{"formula": "NaAlGe2P4", "sg": "Pc", "xc": "HSE06", "theoretical band gap [eV]": 1.7}
{"formula": "gamma-indium(II) selenide", "sg": "R3m, no. 160", "xc": "r2SCAN", "shear modulus [GPa]": 12, "Young's modulus [GPa]": 29}
{"formula": "cubic Bi1 Fe1 V1(100) slab", "sg": "F-43m, no. 216", "xc": "r2SCAN", "work function [eV]": 3.8}
{"formula": "rhombohedral Sb4 Te2 Y1", "sg": "R-3m, no. 166", "xc": "r2SCAN+D4", "magnetic moment [μB/atom]": 0.0}
{"formula": "CrSe2", "sg": "P-3m1", "xc": "r2SCAN", "bulk modulus [GPa]": 41}
{"formula": "triclinic Lu16 N1 O47 Re1 W7", "sg": "P1, no. 1", "xc": "r2SCANh", "density [g/cm³]": 9.77, "energy above competing phases [meV/atom]": 31}
{"formula": "orthorhombic Ba2 Nb2 O10 Ta1 Tl1", "sg": "Cmcm, no. 63", "xc": "r2SCAN", "mean surface energy of the equilibrium shape [J/m²]": 0.44, "share of the equilibrium shape on its main form of face [%]": 69, "flatness of the equilibrium shape": 3.97, "sphericity of the equilibrium shape": 0.66, "formation energy of a 5 nm particle [eV per atom]": -2.876}
{"formula": "triclinic O9 P2 Si2", "sg": "P1, no. 1", "xc": "HSE06", "theoretical band gap [eV]": 7.8}